Within harmonic transition-state theory on RPBE//rev-vdW-DF2, the dissociation of adsorbed CH2 into adsorbed CH and H on Mo(111) is found to have a base-10 logarithm of the forward reaction rate constant in s⁻¹ at 200 °C of 9.4, a base-10 logarithm of the forward reaction rate constant in s⁻¹ at 300 °C of 10.0, a base-10 logarithm of the forward reaction rate constant in s⁻¹ at 400 °C of 10.4 and a log10 of the reverse reaction rate per site in s⁻¹ at unit coverages and 300 °C of 6.1.
Within harmonic transition-state theory on RPBE//rev-vdW-DF2, the reaction Ru(CH3)(Cp)* → Ru(CH3)* + (Cp)* on Ru(0001) (remark: DFT didn't follow the whole path) is found to have a base-10 logarithm of the forward reaction rate constant in s⁻¹ at 200 °C of 8.9, a base-10 logarithm of the forward reaction rate constant in s⁻¹ at 300 °C of 9.6, a base-10 logarithm of the forward reaction rate constant in s⁻¹ at 400 °C of 10.2 and a log10 of the reverse reaction rate per site in s⁻¹ at unit coverages and 300 °C of 3.7.